DFT results

## InGaZnO4 (amorphous, low density, 5.24 g/cm³), O atom (bonded to 1 In and 2 Zn; to 2 In and 2 Zn without the defect; 1.67 Å from the defect) at interstitial H (charge -1; as a hydroxyl; nearest metals Ga at 2.5 Å, Zn at 2.5 Å, In at 2.7 Å, Zn at 3.0 Å and In at 3.1 Å)
HSE06 on r²SCAN geometries results
remark: such values missed their lab check; a learned potential made the glass; it may ionize in a larger cell; metals trap two of the electrons, and in HSE06 such forms are almost never as stable as charge +1; includes a lasting rearrangement of the glass
oxygen-17 quadrupolar coupling C_Q: 2.66 MHz